First-principles data

1. cubic diamond (carbon), O on a lattice site (O$_{C}$), charge -2, Cs but nearly C2v symmetry, atom: the defect's O, with 2 C as neighbours: r²SCAN on-site IFC along the stiffest principal axis (rest of the lattice fixed) 54.1 eV/Å², on-site force constant along the intermediate principal axis (all other atoms fixed) 29.5 eV/Å², on-site IFC (softest axis, other atoms fixed) 10.7 eV/Å²
2. HZO (HfZrO$_{4}$) (Pc), O vacancy paired with a Si-on-Hf substitution (V$_{O}$–Si$_{Hf}$), polar orthorhombic phase, Hf and Zr in alternate (001) planes, charge +2, at a 3-fold site of O, C1 symmetry, atom: the defect's Si, with 4 O as neighbours: r²SCAN on-site IFC along the stiffest principal axis (rest of the lattice fixed) 36.9 eV/Å², on-site force constant along the intermediate principal axis (all other atoms fixed) 34.9 eV/Å², on-site IFC (softest axis, other atoms fixed) 29.2 eV/Å²